DFT results

When C3W2Y2 in C2/m, #12 is calculated with r²SCAN, the absorption cross section per particle volume (C_abs/V) for a small sphere immersed in water, 400 to 700 nm is 19 μm²/μm³ and the absorption cross section per particle volume (C_abs/V) for a small sphere immersed in water, 700 to 1350 nm is 5.9 μm²/μm³.
We ran r²SCAN on Sr6PdAg5 in Cmmm and found that its absorption cross section per particle volume (C_abs/V) for a small sphere immersed in water, 400 to 700 nm is 31 μm²/μm³ and its absorption cross section per particle volume (C_abs/V) for a small sphere immersed in water, 700 to 1350 nm is 14 μm²/μm³.
When Pd2PtSr in R-3m, #166 is calculated with r²SCAN, the absorption cross section per particle volume (C_abs/V) for a small sphere immersed in water, 400 to 700 nm is 18 μm²/μm³ and the absorption cross section per particle volume (C_abs/V) for a small sphere immersed in water, 700 to 1350 nm is 4.9 μm²/μm³.
When Al4PdPt3Y2 in P-4m2, #115 is calculated with r²SCAN, the absorption cross section per particle volume (C_abs/V) for a small sphere immersed in water, 400 to 700 nm is 28 μm²/μm³ and the absorption cross section per particle volume (C_abs/V) for a small sphere immersed in water, 700 to 1350 nm is 5.3 μm²/μm³.
We ran r2SCAN+U on MnNa2O6Os in I4/m, #87 and found that its absorption cross section per particle volume (C_abs/V) for a small sphere immersed in water, 400 to 700 nm is 13 μm²/μm³ and its absorption cross section per particle volume (C_abs/V) for a small sphere immersed in water, 700 to 1350 nm is 9.6 μm²/μm³.
We ran r²SCAN on Ba2Ge3SnZn4 in P-4m2, #115 and found that its absorption cross section per particle volume (C_abs/V) for a small sphere immersed in water, 400 to 700 nm is 11 μm²/μm³ and its absorption cross section per particle volume (C_abs/V) for a small sphere immersed in water, 700 to 1350 nm is 6.7 μm²/μm³.
When Ba2CaIr in Immm, #71 is calculated with r2SCAN+rVV10, the absorption cross section per particle volume (C_abs/V) for a small sphere immersed in water, 400 to 700 nm is 24 μm²/μm³ and the absorption cross section per particle volume (C_abs/V) for a small sphere immersed in water, 700 to 1350 nm is 8.4 μm²/μm³.
We ran r²SCAN on AlPt2 in Pmma, #51 and found that its absorption cross section per particle volume (C_abs/V) for a small sphere immersed in water, 400 to 700 nm is 12 μm²/μm³ and its absorption cross section per particle volume (C_abs/V) for a small sphere immersed in water, 700 to 1350 nm is 2.6 μm²/μm³.
When GeNi2Pt in I4/mcm, #140 is calculated with r²SCAN, the absorption cross section per particle volume (C_abs/V) for a small sphere immersed in water, 400 to 700 nm is 14 μm²/μm³ and the absorption cross section per particle volume (C_abs/V) for a small sphere immersed in water, 700 to 1350 nm is 2.6 μm²/μm³.
We ran r²SCAN on Cu4Ge2ScSi2Y2 in Immm, #71 and found that its absorption cross section per particle volume (C_abs/V) for a small sphere immersed in water, 400 to 700 nm is 12 μm²/μm³ and its absorption cross section per particle volume (C_abs/V) for a small sphere immersed in water, 700 to 1350 nm is 5.0 μm²/μm³.
When AlCa2Pd4Sn3 in P-4m2, #115 is calculated with r²SCAN, the absorption cross section per particle volume (C_abs/V) for a small sphere immersed in water, 400 to 700 nm is 35 μm²/μm³ and the absorption cross section per particle volume (C_abs/V) for a small sphere immersed in water, 700 to 1350 nm is 5.0 μm²/μm³.
We ran r²SCAN on ScMgGe in P-62m and found that its absorption cross section per particle volume (C_abs/V) for a small sphere immersed in water, 400 to 700 nm is 9.6 μm²/μm³ and its absorption cross section per particle volume (C_abs/V) for a small sphere immersed in water, 700 to 1350 nm is 4.7 μm²/μm³.
We ran r²SCAN on Ga3MgSc in Cmcm, #63 and found that its absorption cross section per particle volume (C_abs/V) for a small sphere immersed in water, 400 to 700 nm is 10 μm²/μm³ and its absorption cross section per particle volume (C_abs/V) for a small sphere immersed in water, 700 to 1350 nm is 3.8 μm²/μm³.
We ran r²SCAN on PScY in I4/mmm, #139 and found that its absorption cross section per particle volume (C_abs/V) for a small sphere immersed in water, 400 to 700 nm is 15 μm²/μm³ and its absorption cross section per particle volume (C_abs/V) for a small sphere immersed in water, 700 to 1350 nm is 8.5 μm²/μm³.
We ran r²SCAN on Ni5Ga2Sb in I4/mmm and found that its absorption cross section per particle volume (C_abs/V) for a small sphere immersed in water, 400 to 700 nm is 23 μm²/μm³ and its absorption cross section per particle volume (C_abs/V) for a small sphere immersed in water, 700 to 1350 nm is 4.9 μm²/μm³.
We ran r²SCAN on BBa2Ge2Ir2 in C2/m, #12 and found that its absorption cross section per particle volume (C_abs/V) for a small sphere immersed in water, 400 to 700 nm is 15 μm²/μm³ and its absorption cross section per particle volume (C_abs/V) for a small sphere immersed in water, 700 to 1350 nm is 7.6 μm²/μm³.
When InLa2Y in P4/mmm, #123 is calculated with r²SCAN, the absorption cross section per particle volume (C_abs/V) for a small sphere immersed in water, 400 to 700 nm is 19 μm²/μm³ and the absorption cross section per particle volume (C_abs/V) for a small sphere immersed in water, 700 to 1350 nm is 3.9 μm²/μm³.
We ran r²SCAN on CaAu9Bi2 in P63/mmc and found that its absorption cross section per particle volume (C_abs/V) for a small sphere immersed in water, 400 to 700 nm is 16 μm²/μm³ and its absorption cross section per particle volume (C_abs/V) for a small sphere immersed in water, 700 to 1350 nm is 5.1 μm²/μm³.
We ran r²SCAN on Al4Au2Hf3 in C2/m, #12 and found that its absorption cross section per particle volume (C_abs/V) for a small sphere immersed in water, 400 to 700 nm is 14 μm²/μm³ and its absorption cross section per particle volume (C_abs/V) for a small sphere immersed in water, 700 to 1350 nm is 5.0 μm²/μm³.
We ran r²SCAN on AlGe4Pd3Y2 in P-4m2, #115 and found that its absorption cross section per particle volume (C_abs/V) for a small sphere immersed in water, 400 to 700 nm is 15 μm²/μm³ and its absorption cross section per particle volume (C_abs/V) for a small sphere immersed in water, 700 to 1350 nm is 6.1 μm²/μm³.
We ran r²SCAN on Rh7Sc4Sn6 in Im-3m, #229 and found that its absorption cross section per particle volume (C_abs/V) for a small sphere immersed in water, 400 to 700 nm is 13 μm²/μm³ and its absorption cross section per particle volume (C_abs/V) for a small sphere immersed in water, 700 to 1350 nm is 3.6 μm²/μm³.
We ran r²SCAN on AgSn3Zr5 in P63/mcm, #193 and found that its absorption cross section per particle volume (C_abs/V) for a small sphere immersed in water, 400 to 700 nm is 16 μm²/μm³ and its absorption cross section per particle volume (C_abs/V) for a small sphere immersed in water, 700 to 1350 nm is 5.5 μm²/μm³.
We ran r²SCAN on IrMnTiZr in F-43m, #216 and found that its absorption cross section per particle volume (C_abs/V) for a small sphere immersed in water, 400 to 700 nm is 7.7 μm²/μm³ and its absorption cross section per particle volume (C_abs/V) for a small sphere immersed in water, 700 to 1350 nm is 2.8 μm²/μm³.
When Pt6TiZr in P4/mmm, #123 is calculated with r²SCAN, the absorption cross section per particle volume (C_abs/V) for a small sphere immersed in water, 400 to 700 nm is 6.6 μm²/μm³ and the absorption cross section per particle volume (C_abs/V) for a small sphere immersed in water, 700 to 1350 nm is 2.1 μm²/μm³.
When Al2LiPd in Fm-3m, #225 is calculated with r²SCAN, the absorption cross section per particle volume (C_abs/V) for a small sphere immersed in water, 400 to 700 nm is 21 μm²/μm³ and the absorption cross section per particle volume (C_abs/V) for a small sphere immersed in water, 700 to 1350 nm is 5.4 μm²/μm³.
We ran r²SCAN on AgCu3 in P4/mmm, #123 and found that its absorption cross section per particle volume (C_abs/V) for a small sphere immersed in water, 400 to 700 nm is 29 μm²/μm³ and its absorption cross section per particle volume (C_abs/V) for a small sphere immersed in water, 700 to 1350 nm is 0.93 μm²/μm³.
We ran r²SCAN on GaPt in Pnma, #62 and found that its absorption cross section per particle volume (C_abs/V) for a small sphere immersed in water, 400 to 700 nm is 14 μm²/μm³ and its absorption cross section per particle volume (C_abs/V) for a small sphere immersed in water, 700 to 1350 nm is 7.4 μm²/μm³.
We ran r²SCAN on La3Os in Pnma, #62 and found that its absorption cross section per particle volume (C_abs/V) for a small sphere immersed in water, 400 to 700 nm is 15 μm²/μm³ and its absorption cross section per particle volume (C_abs/V) for a small sphere immersed in water, 700 to 1350 nm is 4.9 μm²/μm³.
We ran r²SCAN on IrNi6Pd in P4/mmm, #123 and found that its absorption cross section per particle volume (C_abs/V) for a small sphere immersed in water, 400 to 700 nm is 12 μm²/μm³ and its absorption cross section per particle volume (C_abs/V) for a small sphere immersed in water, 700 to 1350 nm is 3.2 μm²/μm³.
When Ge4Sn2V6Y in P6/mmm, #191 is calculated with r²SCAN, the absorption cross section per particle volume (C_abs/V) for a small sphere immersed in water, 400 to 700 nm is 13 μm²/μm³ and the absorption cross section per particle volume (C_abs/V) for a small sphere immersed in water, 700 to 1350 nm is 5.5 μm²/μm³.
When AgBa2Te4 in P-4m2, #115 is calculated with r2SCAN+rVV10, the absorption cross section per particle volume (C_abs/V) for a small sphere immersed in water, 400 to 700 nm is 24 μm²/μm³ and the absorption cross section per particle volume (C_abs/V) for a small sphere immersed in water, 700 to 1350 nm is 5.7 μm²/μm³.
We ran r²SCAN on Nb3MoRu2 in Cmmm and found that its absorption cross section per particle volume (C_abs/V) for a small sphere immersed in water, 400 to 700 nm is 7.8 μm²/μm³ and its absorption cross section per particle volume (C_abs/V) for a small sphere immersed in water, 700 to 1350 nm is 3.1 μm²/μm³.